crystal  symmetry  system  functional  remark  result
3C-silicon carbide  F-43m, No. 216  substitutional magnesium impurity at the carbon site, charge +4, Mg relaxed off the site, like an interstitial beside a vacancy, no free-carrier scattering, 1e20 defects/cm³  HSE06 (partly with r2SCAN force constants) + T-matrix and Boltzmann transport  the same calculation in r2SCAN missed its lab check on dopants that give free carriers; the defect's scattering is probably a little low; may not be converged in the phonon mesh; from a small supercell, whose images affect the defect strongly  k<sub>L</sub> (T = 300 K, boundary scattering length 20 nm) 26.8 W m⁻¹ K⁻¹; k<sub>L</sub> (T = 300 K, boundary scattering length 100 nm) 52.3 W m⁻¹ K⁻¹; k<sub>L</sub> (T = 300 K, boundary scattering length 1000 nm) 80.3 W m⁻¹ K⁻¹
zinc-blende boron nitride  -  substitutional magnesium impurity at the boron site, charge -1, no free-carrier scattering, 1e20 defects/cm³  HSE06 (partly with r2SCAN force constants) + T-matrix and Boltzmann transport  the same calculation in r2SCAN missed its lab check on dopants that give free carriers; the defect's scattering is probably a little low  k<sub>L</sub> (T = 300 K, boundary scattering length 20 nm) 56.6 W m⁻¹ K⁻¹; k<sub>L</sub> (T = 300 K, boundary scattering length 100 nm) 135 W m⁻¹ K⁻¹; k<sub>L</sub> (T = 300 K, boundary scattering length 1000 nm) 246 W m⁻¹ K⁻¹
zinc-blende indium phosphide  -  substitutional carbon impurity at the indium site, charge +1, no free-carrier scattering, 1e20 defects/cm³  r2SCAN + T-matrix and Boltzmann transport  this method missed its lab check on dopants that give free carriers; the defect's scattering is probably a little low  k<sub>L</sub> (T = 300 K, boundary scattering length 20 nm) 3.46 W m⁻¹ K⁻¹; k<sub>L</sub> (T = 300 K, boundary scattering length 100 nm) 7.15 W m⁻¹ K⁻¹; k<sub>L</sub> (T = 300 K, boundary scattering length 1000 nm) 14.3 W m⁻¹ K⁻¹
beta-silicon nitride  -  substitutional scandium impurity at the silicon site, charge -1, no free-carrier scattering, 1e20 defects/cm³  HSE06 (partly with r2SCAN force constants) + T-matrix and Boltzmann transport  the same calculation in r2SCAN missed its lab check on dopants that give free carriers; the defect's scattering is probably a little low; this method makes the pure crystal's conductivity far too high  phonon thermal conductivity normal to the c-axis at 300 K 64.2 W m⁻¹ K⁻¹; lattice thermal conductivity along the c axis at 300 K 115 W m⁻¹ K⁻¹
C (carbon)  Fd-3m, No. 227  boron substitutional, neutral, 1 unpaired electron, 1e20 defects/cm³  HSE06 (partly with r2SCAN force constants) + T-matrix and Boltzmann transport  the same calculation in r2SCAN missed its lab check; leaves out scattering by the defect's spin or reorientation; the change in the bonds probably reaches beyond the atoms calculated; rough, as its electronic state depends on the k-points; the force constants are rough  phonon thermal conductivity at 300 K with the defect's mass mismatch but unchanged force constants 2580 W m⁻¹ K⁻¹; lattice thermal conductivity κ<sub>L</sub> at 300 K including only the force-constant perturbation of the defect 1380 W m⁻¹ K⁻¹
B3 aluminum arsenide  -  substitutional tin impurity at the aluminum site, charge +1, no free-carrier scattering, 1e20 defects/cm³  PBEsol (partly with r2SCAN force constants) + T-matrix and Boltzmann transport  the same calculation in r2SCAN missed its lab check on dopants that give free carriers; the defect's scattering is probably a little low  k<sub>L</sub> (T = 300 K, boundary scattering length 20 nm) 6.51 W m⁻¹ K⁻¹; k<sub>L</sub> (T = 300 K, boundary scattering length 100 nm) 13.3 W m⁻¹ K⁻¹; k<sub>L</sub> (T = 300 K, boundary scattering length 1000 nm) 22.7 W m⁻¹ K⁻¹
zinc-blende Ge<sub>0.5</sub>Si<sub>0.5</sub>  -  substitutional hafnium impurity at the silicon site, ordered model, neutral, 1e20 defects/cm³  PBEsol (partly with r2SCAN force constants) + T-matrix and Boltzmann transport  the same calculation in r2SCAN missed its lab check; from a small supercell, whose images affect the defect strongly; the real, disordered material conducts heat much less well  k<sub>L</sub> (T = 300 K, boundary scattering length 20 nm) 6.45 W m⁻¹ K⁻¹; k<sub>L</sub> (T = 300 K, boundary scattering length 100 nm) 11.4 W m⁻¹ K⁻¹; k<sub>L</sub> (T = 300 K, boundary scattering length 1000 nm) 16.5 W m⁻¹ K⁻¹
corundum (alumina)  -  substitutional copper impurity at the aluminum site, neutral, 2 unpaired electrons, 1e20 defects/cm³  r2SCAN + T-matrix and Boltzmann transport  this method missed its lab check; leaves out scattering by the defect's spin or reorientation  phonon thermal conductivity normal to the c-axis at 300 K 34.3 W m⁻¹ K⁻¹; lattice thermal conductivity along the c axis at 300 K 35.3 W m⁻¹ K⁻¹